{"compound": "a-InGaZnO4 at a low density of 4.75 g/cm³", "system": "Ga atom (bonded to 4 O; 3.60 Å from the defect) at interstitial H (charge -1; as H on metal; nearest metals Ga at 1.6 Å, In at 2.3 Å, Zn at 2.7 Å, Ga at 3.0 Å and Ga at 3.0 Å)", "method": "LAK on r2SCAN geometries", "remark": "such values missed their lab check; a learned potential made the glass; usually not the lowest form at this charge; includes a lasting rearrangement of the glass; the sign means little, as η is near 1", "⁷¹Ga NMR quadrupolar coupling parameter C_Q [MHz]": 14.8}
{"compound": "amorphous Ga2O3", "system": "Ga atom (bonded to 5 O; 3.61 Å from the defect) at interstitial H (charge -1; as H on metal; nearest metals Ga at 1.7 Å, Ga at 1.8 Å, Ga at 2.6 Å, Ga at 3.2 Å and Ga at 3.4 Å)", "method": "LAK on r2SCAN geometries", "remark": "such values missed their lab check; a learned potential made the glass; usually not the lowest form at this charge; the sign means little, as η is near 1", "⁷¹Ga NMR quadrupolar coupling parameter C_Q [MHz]": 17.4}
{"compound": "amorphous In-Ga-Zn-O (In:Ga:Zn = 1:1:2)", "system": "Ga atom (bonded to 5 O; 3.69 Å from the defect) at interstitial H (charge -1; as a hydroxyl; nearest metals Zn at 2.4 Å, Zn at 2.5 Å, Zn at 2.6 Å, In at 2.8 Å and Zn at 3.1 Å)", "method": "DFT-r2SCAN", "remark": "such values missed their lab check; a learned potential made the glass; it may ionize in a larger cell; metals trap two of the electrons, and in HSE06 such forms are almost never as stable as charge +1", "⁷¹Ga NMR quadrupolar coupling parameter C_Q [MHz]": -11.3, "electric field gradient asymmetry parameter": 0.84}
{"compound": "amorphous Ga-Zn-O with Ga:Zn = 1:1", "system": "Ga atom (neighbours O at 1.78, 1.84 and 1.91 Å; H at 1.67 Å; nearest metal Zn at 2.90 Å; 1.67 Å from the defect) at an O vacancy holding one H (charge -1; as H on metal; the missing O was bonded to 2 Ga and 2 Zn; nearest metals Zn at 1.9 Å, Ga at 2.1 Å, Ga at 2.1 Å, Zn at 2.2 Å and Zn at 3.2 Å)", "method": "DFT-r2SCAN", "remark": "such values missed their lab check; a learned potential made the glass; metals trap two of the electrons, and in HSE06 such forms are almost never as stable as charge +1; the sign means little, as η is near 1", "⁷¹Ga NMR quadrupolar coupling parameter C_Q [MHz]": 21.8, "electric field gradient asymmetry parameter": 0.99}
{"compound": "amorphous In-Ga-Zn oxide (In:Ga:Zn = 1:3:6)", "system": "Ga atom (bonded to 4 O; 3.20 Å from the defect) at an O vacancy (charge 0; the missing O was bonded to 1 In, 2 Ga and 1 Zn; nearest metals Ga at 1.7 Å, Ga at 1.7 Å, Zn at 1.8 Å, In at 2.7 Å and Ga at 3.2 Å)", "method": "LAK on r2SCAN geometries", "remark": "such values missed their lab check; a learned potential made the glass", "⁷¹Ga NMR quadrupolar coupling parameter C_Q [MHz]": 8.4}
{"compound": "amorphous In-Ga-Zn-O (In:Ga:Zn = 2:1:1)", "system": "Ga atom (bonded to 5 O at 1.85 to 2.32 Å), defect-free, melt-quenched sample 1", "method": "r2SCAN with semicore states", "remark": "such values missed their lab check; a learned potential made the glass", "⁷¹Ga NMR quadrupolar coupling parameter C_Q [MHz]": -19.3}
{"compound": "amorphous In-Ga-Zn-O (In:Ga:Zn = 4:1:1)", "system": "Ga atom (bonded to 4 O at 1.81 to 1.88 Å) (the higher in coupling of 2 such), defect-free, melt-quenched sample 2", "method": "HSE06 on r2SCAN geometries", "remark": "such values missed their lab check; a learned potential made the glass", "⁷¹Ga NMR quadrupolar coupling parameter C_Q [MHz]": 15.1}
{"compound": "amorphous In-Ga-Zn-O (In:Ga:Zn = 1:2:1)", "system": "Ga atom (bonded to 4 O; 2.64 Å from the defect) at an O vacancy (charge +2; the missing O was bonded to 2 In and 1 Ga; nearest metals In at 2.4 Å, Ga at 2.6 Å, Ga at 2.8 Å, In at 3.0 Å and Ga at 3.2 Å)", "method": "HSE06 on r2SCAN geometries", "remark": "such values missed their lab check; a learned potential made the glass", "⁷¹Ga NMR quadrupolar coupling parameter C_Q [MHz]": 21.3}
{"compound": "amorphous In-Ga-Zn oxide (In:Ga:Zn = 1:3:2)", "system": "Ga atom (bonded to 4 O at 1.80 to 1.87 Å) (the lower in coupling of 2 such), defect-free, quenched sample 7", "method": "LAK on r2SCAN geometries", "remark": "such values missed their lab check; a learned potential made the glass", "⁷¹Ga NMR quadrupolar coupling parameter C_Q [MHz]": -11.9}
{"compound": "amorphous In-Ga-Zn-O (In:Ga:Zn = 2:3:1)", "system": "Ga atom (bonded to 4 O; 3.97 Å from the defect) at an O vacancy holding two H (charge 0; as two H on metals; the missing O was bonded to 1 In and 2 Ga; nearest metals Ga at 1.8 Å, In at 2.1 Å, Ga at 2.5 Å, Zn at 3.3 Å and Ga at 3.4 Å)", "method": "HSE06 on r2SCAN geometries", "remark": "such values missed their lab check; a learned potential made the glass", "⁷¹Ga NMR quadrupolar coupling parameter C_Q [MHz]": -13.2}
{"compound": "amorphous In-Ga-O with In:Ga = 1:5", "system": "Ga atom (bonded to 4 O; 2.63 Å from the defect) at an O vacancy holding two H (charge +2; as one H on metal and a hydroxyl; the missing O was bonded to 3 Ga; nearest metals Ga at 2.0 Å, Ga at 2.2 Å, Ga at 2.6 Å, Ga at 3.2 Å and Ga at 3.4 Å)", "method": "LAK on r2SCAN geometries", "remark": "such values missed their lab check; a learned potential made the glass", "⁷¹Ga NMR quadrupolar coupling parameter C_Q [MHz]": 14.4}
{"compound": "amorphous In-Ga-Zn oxide (In:Ga:Zn = 2:2:1)", "system": "Ga atom (bonded to 5 O at 1.87 to 1.98 Å), defect-free, quenched sample 8", "method": "DFT-r2SCAN", "remark": "such values missed their lab check; a learned potential made the glass", "⁷¹Ga NMR quadrupolar coupling parameter C_Q [MHz]": 5.9, "electric field gradient asymmetry parameter": 0.40}
{"compound": "amorphous In-Ga-Zn oxide (In:Ga:Zn = 1:4:1)", "system": "Ga atom (bonded to 5 O at 1.88 to 2.03 Å), defect-free, quenched sample 1", "method": "LAK on r2SCAN geometries", "remark": "such values missed their lab check; a learned potential made the glass", "⁷¹Ga NMR quadrupolar coupling parameter C_Q [MHz]": -13.5}
{"compound": "amorphous Ga-Zn-O with Ga:Zn = 2:1", "system": "Ga atom (bonded to 4 O at 1.81 to 1.91 Å), defect-free, melt-quenched sample 1", "method": "r2SCAN with semicore states", "remark": "such values missed their lab check; a learned potential made the glass", "⁷¹Ga NMR quadrupolar coupling parameter C_Q [MHz]": -21.1}
{"compound": "amorphous In-Ga-O with In:Ga = 1:1", "system": "Ga atom (bonded to 4 O at 1.82 to 1.87 Å) (the highest in coupling of 3 such), defect-free, melt-quenched sample 4", "method": "LAK on r2SCAN geometries", "remark": "such values missed their lab check; a learned potential made the glass", "⁷¹Ga NMR quadrupolar coupling parameter C_Q [MHz]": 18.3}
{"compound": "amorphous In-Ga-Zn-O (In:Ga:Zn = 4:2:3)", "system": "Ga atom (bonded to 4 O; 2.82 Å from the defect) at interstitial H (charge +1; as a hydroxyl; nearest metals Ga at 2.3 Å, Zn at 2.4 Å, Ga at 2.8 Å, In at 3.1 Å and Zn at 3.2 Å)", "method": "DFT-r2SCAN", "remark": "such values missed their lab check; a learned potential made the glass", "⁷¹Ga NMR quadrupolar coupling parameter C_Q [MHz]": 18.0, "electric field gradient asymmetry parameter": 0.48}